Computed values

NiAl3Ge3 (space group P3m1)
functional: r2SCAN
volume: 19.0 Å³/atom

orthorhombic lanthanum rhodate
functional: r2SCAN
net moment: 0.00 μB/atom

Fr₄MnCl₆ (space group R3̄c)
functional: r²SCAN+U+rVV10
remark: the magnetic order is undecided
largest atomic moment: 4.54 μB
magnetisation: 0.00 T
lead of parallel spins over the best other order: 0.0 meV per magnetic atom

tellurium trioxide (space group P1̄)
functional: DD-r²SCANH with spin-orbit coupling
excess of the least direct gap over the band gap by DD-r2SCANH: 0.13 eV